DFT results

crystal & symmetry & method & volume [Å³/atom] \\
\hline
Hf₂V₅Ni₃ intermetallic & P2/m, monoclinic & r2SCAN & 14.0 \\
NaTaO₂ (sodium tantalum oxide) & P6₃/mmc, hexagonal & r2SCAN & 10.8 \\
Fe₃CoB₃ (iron cobalt boride) & Cmcm, orthorhombic & r2SCAN & 8.6 \\
Cu₂NiO₄ (copper nickel oxide) & C2/c, monoclinic & r²SCAN+U & 9.7 \\